| Formula | Case | Method | Remark | Result |
|---|---|---|---|---|
| 6.25 cat.% Y-doped monoclinic (P21/c) ZrO2 with charge-compensating vacancies on 1.56% of the oxygen sites and the dopants filling consecutive cation planes perpendicular to the c axis of the polar phase | stress-free, Zr30Y2O63 cell | r2SCAN+rVV10 | - | effective coordination number (ECN) of Y 5.9; mean bond length at Y sites 2.214 Å; effective coordination number (ECN) of Zr 6.7; mean bond length at Zr sites 2.143 Å; effective coordination number (ECN) of O 3.4; mean bond length at O sites 2.147 Å |
| monoclinic (P21/c) Hf0.5Zr0.5O2 with Y on 6.25% of the cation sites, Ce on 3.12% of the cation sites and compensating vacancies on 1.56% of the O sites | stress-free, one quasi-random Zr15Hf14Y2CeO63 cell | r2SCAN+rVV10 | - | effective coordination number (ECN) of Y 6.7; mean bond length at Y sites 2.263 Å; effective coordination number (ECN) of Hf 6.5; mean bond length at Hf sites 2.120 Å; effective coordination number (ECN) of Zr 6.7; mean bond length at Zr sites 2.143 Å |
| m-Hf0.5Zr0.5O2 (space group P21/c) with substitutional Y at 6.25% and Ti at 3.12% of cation sites plus charge-compensating vacancies at 1.56% of O sites | stress-free, one quasi-random Zr15Hf14Y2TiO63 cell | r2SCAN+rVV10 | - | effective coordination number (ECN) of Y 6.7; mean bond length at Y sites 2.258 Å; effective coordination number (ECN) of Hf 6.6; mean bond length at Hf sites 2.125 Å; effective coordination number (ECN) of Zr 6.6; mean bond length at Zr sites 2.139 Å |
| vacancy-compensated Y-doped Pca2₁ ZrO2 (Y on 12.5% of cation sites, vacancies on 3.12% of O sites) with the dopants filling adjacent cation planes normal to b in turn | stress-free, Zr28Y4O62 cell | r2SCAN+rVV10 | the polar phase is strongly distorted | effective coordination number (ECN) of Y 6.9; mean bond length at Y sites 2.287 Å; effective coordination number (ECN) of Zr 6.5; mean bond length at Zr sites 2.141 Å; effective coordination number (ECN) of O 3.4; mean bond length at O sites 2.154 Å |
| monoclinic (P21/c) Hf0.5Zr0.5O2 with Y on 6.25% of the cation sites, compensating vacancies on 1.56% of the O sites and uncompensated vacancies on 1.56% of the O sites | stress-free, one quasi-random Hf15Zr15Y2O62 cell | r2SCAN+rVV10 | - | effective coordination number (ECN) of Y 6.8; mean bond length at Y sites 2.268 Å; effective coordination number (ECN) of Hf 6.5; mean bond length at Hf sites 2.121 Å; effective coordination number (ECN) of Zr 6.6; mean bond length at Zr sites 2.139 Å |
| tetragonal (P42/nmc) Hf0.5Zr0.5O2 with Y on 6.25% of the cation sites and compensating vacancies on 1.56% of the O sites | clamped to the polar phase's (001) plane at +2% biaxial strain, in its own lowest orientation, one quasi-random Hf15Zr15Y2O63 cell | r2SCAN+rVV10 | the tetragonal cell is distorted, and is tetragonal only on average | effective coordination number (ECN) of Y 6.7; mean bond length at Y sites 2.271 Å; effective coordination number (ECN) of Hf 6.3; mean bond length at Hf sites 2.115 Å; effective coordination number (ECN) of Zr 6.4; mean bond length at Zr sites 2.129 Å |
| polar orthorhombic (Pca21) HfO2 with Y on 12.5% of the cation sites and compensating vacancies on 3.12% of the O sites, with the dopants filling adjacent cation planes in turn, normal to the polar phase's a axis | stress-free, Hf28Y4O62 cell | r2SCAN+rVV10 | - | effective coordination number (ECN) of Y 6.3; mean bond length at Y sites 2.268 Å; effective coordination number (ECN) of Hf 6.6; mean bond length at Hf sites 2.126 Å; effective coordination number (ECN) of O 3.4; mean bond length at O sites 2.136 Å |
| tetragonal P42/nmc phase of Hf0.5Zr0.5O2 with Y (12.5% of cation sites) and Ce (6.25% of cation sites), charge-balanced by vacancies on 3.12% of the O sublattice | stress-free, one quasi-random Hf13Zr13Y4Ce2O62 cell | r2SCAN+rVV10 | the tetragonal cell is distorted, and is tetragonal only on average; nearer to cubic than to tetragonal | effective coordination number (ECN) of Y 7.7; mean bond length at Y sites 2.320 Å; effective coordination number (ECN) of Hf 6.7; mean bond length at Hf sites 2.133 Å; effective coordination number (ECN) of Zr 7.0; mean bond length at Zr sites 2.168 Å |